First-principles data

We ran r2SCAN+rVV10 on the (11-20) surface of BeZnTe2 in P3m1 (8.2 Å film) and found that its E_vac − E_CBM is 3.13 eV.
When ordered Ta0.875Nb0.125 in I4/mmm is calculated with PET-MAD-S 1.6 (machine-learned potential), the GH is 31.98 GPa, the VRH-averaged elastic modulus E is 88.74 GPa, the second-order elastic constant C11 is 181.1 GPa, the second-order elastic constant C12 is 93.89 GPa, the second-order elastic constant C13 is 118.6 GPa and the second-order elastic constant C33 is 158.3 GPa.